| formula | space group | case | theory | result |
|---|---|---|---|---|
| Al₃InAs₄ | Pm | under 0.5 GPa pressure | DFT-PBEsol | theoretical band gap 1.19 eV |
| Sn₂ZnMgO₆ | R3 | - | DFT-PBE | theoretical smallest direct gap 2.030 eV |
| Ir₃LaSi₂ | P6/mmm | - | DFT-r2SCAN | volume 16.8 Å³ per atom |
| Ga₂InN₃ | I4̄m2 | uniaxial [001] strain of +2% | PBE+D3(BJ) | mean electron mass 0.07 electron masses |